Simulation summary

We ran r²SCAN on Gd6CrSi2S14 in P1 and found that its magnetic moment is 0.00 μB/atom.
When Ba2PtH6 in Cmce is calculated with r2SCAN shifted to the HSE06 gap, the refractive index at long wavelengths is 2.32, the electronic permittivity is 5.37, the refractive index at 589 nm is 2.59, the birefringence at long wavelengths is 0.270, the birefringence at 589 nm is 0.531 and the onset of direct absorption at 1 per μm is 2.73 eV.